PBEsol run on Ti2GeSi (space group P2_1/m, monoclinic), dilute Mn impurity finished: solution energy of Mn on the Ti site = 0.69 eV, E_sol(Mn_Ti) at the solubility limit = 1.45 eV, change in supercell volume on replacing one titanium atom with manganese = -3.2 Å3